DFT results

With PBEsol ΔSCF on r2SCAN+rVV10 geometries, we obtain for a C atom (in C9H17HfN2O3; bonded to H and 2 C; C-C 1.34 to 1.48 Å) of the adsorbed product of the step O-Hf(C5H5)(NMe2)2* + O3 → O-Hf(NMe2)2(C5H5O3)* (earlier: HfCp(NMe2)3 binds at O-H and loses NMe2 as HNMe2) on α-cristobalite SiO2(101) with 4.9 single silanols per nm² (coverage 0.61 per nm²) (remark: not checked against measurements; the product may have lower forms) a C 1s XPS chemical shift vs. C bonded to H, 2 C and Hf in the free HfCp(NMe2)3 molecule of 0.07 eV. Calculations on a C atom (bonded to 3 H and N; one of 8 alike) of intact adsorbed Hf(NMe2)4 on F-terminated m-HfO₂(1̄11) (18.3 F nm⁻²) (coverage 0.76 per nm²) with HSE06 ΔSCF on r2SCAN+rVV10 geometries (remark: not checked against measurements; the surface is metastable, as it has a lower form; a bond of the surface opens) yield a C 1s core-level shift (CLS) vs. C bonded to 3 H and N in gas-phase TDMAH, averaged over 8 such atoms of 1.46 eV.